Task: estimate the r2SCAN+rVV10 result for PH3 on β-Si3N4(0001) with 6.0 Si-H and 6.0 NH per nm² (molecular adsorption, coverage 0.67 nm⁻²).
Answer: nearest nonbonded approach of adsorbate P to surface H 2.82 Å and maximum change in P–H bond length upon adsorption -0.002 Å